Simulation summary

BiCuP2Se6 in P-31c by r²SCAN+rVV10 shifted to the HSE06 gap -> refractive index at long wavelengths 3.13, electronic permittivity 9.81, refractive index at 589 nm 4.03, birefringence at long wavelengths 0.570, birefringence at 589 nm 0.941, onset of direct absorption at 1 per μm 1.80 eV
Tl4USe4 in C2/m by r²SCAN+rVV10 shifted to the HSE06 gap -> refractive index at long wavelengths 2.81, electronic permittivity 7.89, refractive index at 589 nm 3.10, birefringence at long wavelengths 0.040, birefringence at 589 nm 0.049, onset of direct absorption at 1 per μm 2.26 eV
Ag4RhF7 in C2/m by r²SCAN shifted to the HSE06 gap -> refractive index at long wavelengths 1.86, electronic permittivity 3.46, refractive index at 589 nm 2.00, birefringence at long wavelengths 0.086, birefringence at 589 nm 0.078, onset of direct absorption at 1 per μm 2.10 eV
Cs2PoS2 in Cmc2_1 by r²SCAN+rVV10 shifted to the HSE06 gap -> refractive index at long wavelengths 2.49, electronic permittivity 6.20, refractive index at 589 nm 2.90, birefringence at long wavelengths 0.656, birefringence at 589 nm 1.244, onset of direct absorption at 1 per μm 1.75 eV